Crystal & Space group & System & Theory & Remark & min. optical phonon freq. at Γ (imag. as negative) [cm-1] \\
\hline
monoclinic InSe & - & uniaxially strained by +2.25% along [010] & PBE+D3(BJ) & - & 48.12 \\
orthorhombic AlNaHg2As2 & Ibam & - & GGA-PBE & - & -80.60 \\
tetragonal Ti3ZrS8 & P-4m2 & - & GGA-PBEsol & - & -103.4 \\
Pd3Rh3SbBi5 & Cm & - & MACE-MPA-0 (machine-learned potential) & - & 39.87 \\
tetragonal Sc2AgS4 & I4/mmm & - & PET-OMat-S (machine-learned potential) & - & -160.0 \\
monoclinic Sn2Ge5Si5 & Pm & - & MACE-MPA-0 (machine-learned potential) & - & 60.63 \\
VWO4 & I-4m2 & - & PET-MAD-S 1.6 (machine-learned potential) & - & 101.9 \\
rutile SnO2 & P42/mnm & - & GGA-PBE & - & 88.13 \\
HfSiCSn & P3m1 & - & MACE-MPA-0 (machine-learned potential) & - & -63.51 \\
PtCoSi2 & Pmc21 & - & PET-OMat-S (machine-learned potential) & - & 81.44 \\
cubic AgLi2Sb & Fm-3m & - & RPBE & doubtful: differences from other cells or methods may come from unequal k-meshes, smearings or other settings & 62.61 \\
TiSe2 & - & 2D sheet & vdW-DF-cx & - & 105.0 \\